DFT results

crystal & space group & functional & result \\
\hline
BaCu₃As₂ & C2/m & r²SCAN & ρ × λ (worst axis) 58.0 ×10⁻¹⁶ Ω m² \\
orthorhombic strontium zirconium trioxide & Pnma & r²SCAN & occupation n_4d per Zr atom 1.8; centroid of the occupied Zr 4d PDOS (E_VBM = 0) -2.56 eV; occupation n_2p per O atom 5.1; centroid of the occupied O 2p PDOS (E_VBM = 0) -1.50 eV \\
CaHfPt & P4/nmm & r²SCAN & average Bader charge of Ca 1.36 e; average Bader charge of Hf 1.45 e; average Bader charge of Pt -2.81 e \\
UCr₂Al₂₀ & Fd3̄m & r²SCAN & occupation n_3p per Al atom 2.1; occupied Al 3p band center relative to the Fermi level -4.35 eV \\
FeInAlF₆ & C2 & r2SCAN+U shifted to the HSE06 gap & static refractive index n(0) 1.57; high-frequency relative permittivity 2.48; 589 nm refractive index 1.61; birefringence in the long-wavelength limit 0.015; birefringence Δn at 589 nm 0.022; Abbe's number 26 \\
ZrTa5C5 & C2/m & r²SCAN & ε″ (interband, 0.5 eV) 56; ε″ (interband, 0.75 eV) 39; ε″ (interband, 1 eV) 31; ε″ (interband, 1.25 eV) 26; ε″ (interband, 1.5 eV) 22; ε″ (interband, 2 eV) 19 \\
AgBi₂SbO₆ & R3 & r²SCAN & m*_DOS (electrons) 5.4 m_0; effective density of states for electrons at T = 300 K 3.1e+20 cm^-3; CB1–CB2 separation 0.57 eV; effective mass (holes) 4.5 m_0; m_dh* 17 m_0; N_v at 300 K 1.8e+21 cm^-3 \\
V₂WFe & Pmma & r²SCAN & saturation magnetic polarisation J_s 0.14 T; DOS spin polarization at E_F 35 % \\
Ti₅AlSb₃ & P6₃/mcm & r²SCAN & CIELAB lightness 75; CIELAB red-green coordinate a* 0.00; colour coordinate b* 6; chroma (C*_ab) 6 \\
ZnInGaTe₂S₂ & C2 & r2SCAN+rVV10 & elastic stiffness constant C11 92.6 GPa; elastic stiffness constant C12 32.5 GPa; elastic stiffness constant C13 14.2 GPa; elastic stiffness constant C22 51.9 GPa; elastic stiffness constant C23 31.5 GPa; elastic stiffness constant C33 66.4 GPa \\
SrRhAlSi2 & I-4m2 & HSE & computed band-gap energy 0.00 eV \\
YbIr₆Si₄ & P6̄m2 & r²SCAN & Drude plasma energy ħΩ_p 2.22 eV; root-mean-square Fermi velocity 1.83 ×10⁵ m/s; ρ_0 × λ 24.3 ×10⁻¹⁶ Ω m²; minimum plasma frequency 1.84 eV; max. plasma freq. 2.82 eV; resistivity × MFP along the best axis 15.3 ×10⁻¹⁶ Ω m² \\